Computed values

[r2SCAN meta-GGA] Sc3AsS3 (P4_1, No. 76), elements: metals (remark: another defect is cheaper): lowest energy change on exchanging the positions of two dissimilar atoms = 4.16 eV
[r2SCAN meta-GGA] AgHgVO4 (C2/c, No. 15), elements: metals: lowest energy change on exchanging the positions of two dissimilar atoms = 0.32 eV
[r2SCAN meta-GGA] RhSbSe (P2_13, No. 198), elements: metals: lowest energy change on exchanging the positions of two dissimilar atoms = 4.65 eV
[r2SCAN meta-GGA] B2 nickel monoaluminide (Pm-3m, No. 221), elements: metals: lowest energy change on exchanging the positions of two dissimilar atoms = 2.38 eV
[r2SCAN meta-GGA] B33 HfNi (Cmcm, No. 63), elements: metals: lowest energy change on exchanging the positions of two dissimilar atoms = 3.23 eV
[r2SCAN meta-GGA] Mn4Co5Si4 (P-43m, No. 215), elements: metals: lowest energy change on exchanging the positions of two dissimilar atoms = 0.80 eV
[r2SCAN meta-GGA] Fe2AlB2 (Pbam, No. 55): lowest energy change on exchanging the positions of two dissimilar atoms = 2.27 eV
[r2SCAN meta-GGA] Li6LaSb3 (R-3m, No. 166), elements: metals: lowest energy change on exchanging the positions of two dissimilar atoms = 2.05 eV
[r2SCAN meta-GGA] Tb2Al2Si3 (R-3m, No. 166), elements: metals: lowest energy change on exchanging the positions of two dissimilar atoms = 1.68 eV
[HSE06 hybrid DFT] CsNd2CuSe4 (P2/m, No. 10): lowest energy change on exchanging the positions of two dissimilar atoms = 1.70 eV
[r2SCAN meta-GGA] pyrochlore bismuth platinate, elements: metals: lowest energy change on exchanging the positions of two dissimilar atoms = 2.27 eV
[r2SCAN+U] NiGe(BO3)2 (R-3, No. 148): lowest energy change on exchanging the positions of two dissimilar atoms = 2.43 eV
[r2SCAN+rVV10] KInTe2 (R-3m, No. 166), elements: metals: lowest energy change on exchanging the positions of two dissimilar atoms = 1.77 eV
[HSE06 hybrid DFT] TlAuS2 (P42_12, No. 90), elements: metals: lowest energy change on exchanging the positions of two dissimilar atoms = 1.47 eV
[r2SCAN+rVV10] AgMg2GaSe4 (I-42m): lowest energy change on exchanging the positions of two dissimilar atoms = 0.44 eV
[r2SCAN meta-GGA] gadolinium titanium niobate (GdTiNbO6) (Pna2_1, No. 33), elements: metals: lowest energy change on exchanging the positions of two dissimilar atoms = 0.20 eV
[r2SCAN meta-GGA] ThAgAsO (P4/nmm, No. 129), elements: metals: lowest energy change on exchanging the positions of two dissimilar atoms = 3.44 eV
[r2SCAN meta-GGA] Hf4InN (P2/m, No. 10): lowest energy change on exchanging the positions of two dissimilar atoms = 0.81 eV
[r2SCAN meta-GGA] Y2NiSn6 (Cmmm, No. 65), elements: metals: lowest energy change on exchanging the positions of two dissimilar atoms = 2.17 eV
[r2SCAN meta-GGA] AcAsS (Pnma): lowest energy change on exchanging the positions of two dissimilar atoms = 4.35 eV
[r2SCAN meta-GGA] yttrium disilicide (YSi2) (P6/mmm, No. 191) (remark: another defect is cheaper): lowest energy change on exchanging the positions of two dissimilar atoms = 3.81 eV
[r2SCAN meta-GGA] CsThSnP3 (Cmcm, No. 63), elements: metals: lowest energy change on exchanging the positions of two dissimilar atoms = 2.78 eV
[r2SCAN+rVV10] Rb2SnTe5 (I4/mcm, No. 140), elements: metals: lowest energy change on exchanging the positions of two dissimilar atoms = 1.45 eV
[r2SCAN+rVV10] Tb4As2Se3 (Cm), elements: metals (remark: another defect is cheaper): lowest energy change on exchanging the positions of two dissimilar atoms = 4.95 eV
[r2SCAN meta-GGA] CsCl-type ScCo, elements: metals: lowest energy change on exchanging the positions of two dissimilar atoms = 3.04 eV
[r2SCAN+rVV10] W2TeSe3 (P-6m2), elements: metals: lowest energy change on exchanging the positions of two dissimilar atoms = 6.71 eV
[r2SCAN meta-GGA] La4Bi2MgO4 (I4/mmm, No. 139), elements: metals: lowest energy change on exchanging the positions of two dissimilar atoms = 2.56 eV
[r2SCAN meta-GGA] rhodium aluminide (RhAl) (P2_13, No. 198): lowest energy change on exchanging the positions of two dissimilar atoms = 2.39 eV
[r2SCAN+rVV10] Ba2InBi2F (P212121), elements: metals: lowest energy change on exchanging the positions of two dissimilar atoms = 2.22 eV
[r2SCAN meta-GGA] TbCrSi (Pnma, No. 62): lowest energy change on exchanging the positions of two dissimilar atoms = 2.33 eV
[r2SCAN meta-GGA] Co3NiGa2 (P4/mmm, No. 123), elements: metals: lowest energy change on exchanging the positions of two dissimilar atoms = -0.19 eV
[r2SCAN meta-GGA] Ca4MnSi3 (I4/mcm, No. 140), elements: metals: lowest energy change on exchanging the positions of two dissimilar atoms = 0.50 eV